r2SCAN predicts that Rh at the Σ19 (116)[1-10] symmetric tilt grain boundary in bcc Mo (most stable site, solute coverage of 1 atom per 0.61 nm²) has a minimum Rh-Mo distance from the solute of 2.41 Å, a net Bader charge of the Rh solute of -0.94 e and a Voronoi atomic volume of segregated Rh of 15.9 Å3.